Calculations on Mg2CdHgZnTe5 (Cm) with DFT-r2SCAN yield a minimum optical phonon frequency ω_min at the Γ point (imaginary modes negative) of 25.31 cm⁻¹.
With DFT-r2SCAN, we obtain for Cs1 Ir3 Rb2 S6 (Cm, No. 8) a minimum optical phonon frequency ω_min at the Γ point (imaginary modes negative) of 71.84 cm⁻¹.
With DFT-PBEsol, we obtain for MgIn2GeN4 (I-42m) (-1.5% biaxial strain in the (100) plane, other dimensions held) a minimum optical phonon frequency ω_min at the Γ point (imaginary modes negative) of 140.1 cm⁻¹.
With DFT-r2SCAN, we obtain for hexagonal WC (P-6m2) (+2.4% uniaxial strain along [0001], other dimensions held) a minimum optical phonon frequency ω_min at the Γ point (imaginary modes negative) of 508.3 cm⁻¹.
Calculations on C1 Hf8 N1 (Fm-3m, No. 225) with DFT-r2SCAN yield a minimum optical phonon frequency ω_min at the Γ point (imaginary modes negative) of 69.80 cm⁻¹.
With SOGGA11, we obtain for Cu2ZrP2 (P-3m1) a minimum optical phonon frequency ω_min at the Γ point (imaginary modes negative) of 111.5 cm⁻¹.
Calculations on ZrTiAg (I4mm) (-2% uniaxial strain along [100]) with DFT-r2SCAN yield a minimum optical phonon frequency ω_min at the Γ point (imaginary modes negative) of 121.1 cm⁻¹.
With DFT-PBEsol, we obtain for Ca2MgNBi (P4/mmm) (on the lattice of Ca2MgNSb) a minimum optical phonon frequency ω_min at the Γ point (imaginary modes negative) of 90.43 cm⁻¹.
Calculations on Ag2 Mg1 Sr1 Zn2 (P-3m1, No. 164) with DFT-r2SCAN yield a minimum optical phonon frequency ω_min at the Γ point (imaginary modes negative) of 62.77 cm⁻¹.
Calculations on C49 HfSi2 (Cmcm, No. 63) with DFT-r2SCAN yield a minimum optical phonon frequency ω_min at the Γ point (imaginary modes negative) of 111.6 cm⁻¹.
With DFT-PBEsol, we obtain for Ca1 Rh2 Sr1 Zn1 (Imm2, No. 44) a minimum optical phonon frequency ω_min at the Γ point (imaginary modes negative) of 73.98 cm⁻¹.
Calculations on ZnMnF6 (R-3) with DFT-r2SCAN yield a minimum optical phonon frequency ω_min at the Γ point (imaginary modes negative) of 132.4 cm⁻¹.
Calculations on TiWMo2Si8 (Pmmm) with PET-OMat-S (machine-learned potential) yield a minimum optical phonon frequency ω_min at the Γ point (imaginary modes negative) of 151.8 cm⁻¹.
Calculations on ZnCu2SiS4 (Pmn21) with DFT-r2SCAN yield a minimum optical phonon frequency ω_min at the Γ point (imaginary modes negative) of 65.73 cm⁻¹, an average high-frequency dielectric constant of 6.695 and a direction-averaged n(0) of 2.588.
Calculations on PtAu5 (Cmmm) with DFT-PBEsol yield a minimum optical phonon frequency ω_min at the Γ point (imaginary modes negative) of 76.94 cm⁻¹.
With MACE-MPA-0 (machine-learned potential), we obtain for NiPt5Cu4Ga2 (C2/m) (at 4 GPa) a minimum optical phonon frequency ω_min at the Γ point (imaginary modes negative) of 42.80 cm⁻¹.
Calculations on In1 Sb1 Sn1 (P3m1, No. 156) (-0.75% uniaxial strain along [0001]) with DFT-PBEsol yield a minimum optical phonon frequency ω_min at the Γ point (imaginary modes negative) of 85.88 cm⁻¹.
With DFT-PBEsol, we obtain for Cs2LaBiS4 (P2/m) (on the lattice of Cs2LaBiSe4) a minimum optical phonon frequency ω_min at the Γ point (imaginary modes negative) of -44.15 cm⁻¹, an average high-frequency dielectric constant of 5.946 and a direction-averaged n(0) of 2.438.
Calculations on Co1 Nb2 (I4/mcm, No. 140) (-3% biaxial strain in the (110) plane) with DFT-r2SCAN yield a minimum optical phonon frequency ω_min at the Γ point (imaginary modes negative) of 124.0 cm⁻¹.
Calculations on 2H-CrS2 (+1.8% shear strain between [11-20] and [0001]) with HSE06+D3 yield a minimum optical phonon frequency ω_min at the Γ point (imaginary modes negative) of 20.20 cm⁻¹.
With DFT-PBEsol, we obtain for As1 Ca1 Sc1 (P4/nmm, No. 129) a minimum optical phonon frequency ω_min at the Γ point (imaginary modes negative) of 108.4 cm⁻¹.
Calculations on GaAlP2 (P21/m) with DFT-PBEsol yield a minimum optical phonon frequency ω_min at the Γ point (imaginary modes negative) of 66.71 cm⁻¹, a κ_l,avg (300 K) of 33.27 W/mK and a lattice thermal conductivity (κ_xx + κ_yy + κ_zz)/3 at 300 K with one isotope per element of 34.10 W/mK.
With DFT (LDA), we obtain for Pb2CdSe2Te (P-3m1) a minimum optical phonon frequency ω_min at the Γ point (imaginary modes negative) of 47.49 cm⁻¹.
Calculations on In1 Ir1 Mg1 Zr1 (F-43m, No. 216) with DFT-PBEsol yield a minimum optical phonon frequency ω_min at the Γ point (imaginary modes negative) of 129.7 cm⁻¹ and a signed birefringence (n_ε − n_ω) of 0.000.